First-principles data

| formula | case | method | remark | charge state stable throughout the bandgap of single-layer MoS₂ [e] |
|---|---|---|---|---|
| V_S–NH complex near the a-SiO₂/monolayer MoS₂ interface | at a depth of 1.5 Å in single-layer MoS₂ from interface 1 | HSE06+D3(BJ) | one site in one model; shallow levels aren't counted | 0.00 |